Computed values

reaction in water with H2O2 and Sn(OH)3(OIn(OH)2(H2O)) as reactants and Sn(OH)3(OOH) and In(OH)3(H2O) as products, undissociated species, c = 1 mol/L, pure H2O as implicit solvent only; ωB97M-V/C-PCM//B3LYP-D4 (remark: checked against only a few measurements); Gibbs free energy change for the reaction at 25 °C 23.8 kJ mol⁻¹
atomic Cl adsorbed on fluorinated α-Al2O3(0001), with 15.3 bridging F per nm², adsorbate density 0.73 nm^-2; r2SCAN+rVV10 (remark: not checked against measurements); adsorption energy (negative if bound) -0.14 eV; adsorption energy E_ads, with ½ E(Cl2) as the adsorbate reference 1.17 eV